Simulation summary

| Formula | Case | Functional | Remark | Mean bond length of surface nitrogen with 3 cation neighbours [Å] | Mean Bader charge q_B of μ_3-N at the surface [e] | Mean bond length of surface oxygen with 3 cation neighbours [Å] | Mean Bader charge q_B of μ_3-O at the surface [e] | Mean bond length of surface oxygen with 4 cation neighbours [Å] | Mean Bader charge q_B of μ_4-O at the surface [e] |
|---|---|---|---|---|---|---|---|---|---|
| free-standing (112) slab of tetragonal (P42/nmc) HfO2 with 8 cation layers | Miller indices based on a 3.6 × 3.6 × 5.2 Å unit cell, replacement of 3 O with 2 N, 1 such per 36 Å² cell on each surface | r²SCAN+rVV10 | not checked against measurements; it may have no barrier to the lower form; only metastable | 2.12 | -1.75 | 2.10 | -1.31 | 2.24 | -1.35 |